Calculated properties

Crystal; Symmetry; Case; Method; Remark; Result
PdNi3GeSi3; R3; neutral antisite Pd on the Ni sublattice (PdNi), 32 atoms per supercell; DFT (r2SCAN); doubtful: the average over energy may be far from the value at the Fermi level itself, and can even change the other way; near-Fermi-level density of states (DOS, window half-width ≈ 0.4 eV) 0.364 states/eV per atom
MnFe3Pt2Al6; I4mm; -; BEEF-vdW; -; "near-Fermi-level density of states (DOS, window half-width ≈ 0.4 eV) 0.644 states/eV per atom; electron spin polarization in an energy window around EF -41.71 %; highest spin moment of any atom 1.717 μ_B"
HfPt9Zn2; P4/mmm; neutral Pt vacancy (site 4 of 4), 24-atom cell; r²SCAN+SOC; -; near-Fermi-level density of states (DOS, window half-width ≈ 0.4 eV) 0.659 states/eV per atom
Zr4ZnInC2; P-6m2; -; DFT-PBEsol; -; near-Fermi-level density of states (DOS, window half-width ≈ 0.4 eV) 0.571 states/eV per atom
Ru2CoNi2Al5; P4/mmm; Ir substituting for Ru, 1 in 8; DFT-PBEsol; -; "near-Fermi-level density of states (DOS, window half-width ≈ 0.4 eV) 0.461 states/eV per atom; electron spin polarization in an energy window around EF 3.68 %; total spin moment per cell 1.661 μ_B; highest spin moment of any atom 0.471 μ_B"
Zr5C3N2; C2/m; substitutional Mo impurity at the Zr site (MoZr) (site 3 of 3), substitution level 1/15; mBEEF; -; near-Fermi-level density of states (DOS, window half-width ≈ 0.4 eV) 0.242 states/eV per atom
TiRhCo2; P4/mmm; neutral missing Ti atom (VTi), 32 atoms per supercell; rev-vdW-DF2; -; "near-Fermi-level density of states (DOS, window half-width ≈ 0.4 eV) 1.417 states/eV per atom; electron spin polarization in an energy window around EF -12.03 %; total spin moment per cell 5.138 μ_B; highest spin moment of any atom 0.493 μ_B"
PtPdGe2; Pmn21; -; DFT-PBEsol; -; "near-Fermi-level density of states (DOS, window half-width ≈ 0.4 eV) 0.279 states/eV per atom; G_Hill 60.30 GPa; modulus of elasticity (Hill average) 160.2 GPa; highest Γ-point phonon frequency of the simulation cell 248.4 cm-1; Voigt-Reuss-Hill Poisson ratio ν_VRH 0.328; longitudinal sound velocity vl (polycrystalline) 4.509 km/s"
Nb10LiGa7; Cm; far pair; r²SCAN+SOC; -; near-Fermi-level density of states (DOS, window half-width ≈ 0.4 eV) 0.498 states/eV per atom
In6P2As3Sb; P3m1; N substituting for P (site 1 of 2), 1 in 6; hybrid DFT (HSE06); -; near-Fermi-level density of states (DOS, window half-width ≈ 0.4 eV) 0.361 states/eV per atom
Sc3MoN4; P2/c; substitutional S impurity at the N site (SN) (next to 1 Mo and 5 Sc), substitution level 1/16; hybrid DFT (HSE06); -; near-Fermi-level density of states (DOS, window half-width ≈ 0.4 eV) 0.118 states/eV per atom
SrZnSn2; P21/m; substitutional Ga impurity at the Zn site (GaZn), 25% Ga substitution; DFT (r2SCAN); -; near-Fermi-level density of states (DOS, window half-width ≈ 0.4 eV) 0.221 states/eV per atom